We ran r2SCAN+U on Mg3V2O5 (space group P21/m, No. 11) and found that its D_calc is 4.39 g/cm^3 and its ΔE vs. competing phases is 42 meV/atom. When Al(N3)3 (aluminum azide) (space group I-4, No. 82) is calculated with r²SCAN, the D_calc is 1.19 g/cm^3, the ΔE vs. competing phases is 659 meV/atom and the atomisation energy per atom is 4.35 eV atom⁻¹. We ran r2SCAN+U on AgNi3Fe2O4(BO3)2(10-1) surface (space group P21/c, No. 14) and found that its γ_surf is 1.10 J m-2. When ScMg2Si2 (space group P21/m, No. 11) is calculated with r²SCAN, the volume per atom is 19.8 Å3/atom. When Fe3Zn3As4 (space group Cm) is calculated with r2SCAN+rVV10, the D_calc is 5.96 g/cm^3, the ΔE vs. competing phases is 129 meV/atom, the atomisation energy per atom is 3.23 eV atom⁻¹ and the Fermi-level density of states is 0.11 per eV per atom. We ran r²SCAN on Fe2PtH (space group I4mm, No. 107) and found that its volume per atom is 10.5 Å3/atom. We ran r2SCAN+U on Sr2LaCoO5 (space group C2, No. 5) and found that its heat of formation is -2.76 eV atom⁻¹. We ran r2SCAN+rVV10 on CuNiFeKrS4 (space group P1, No. 1) (remark: the magnetic order is undecided) and found that its magnetic moment is 0.07 μB per atom.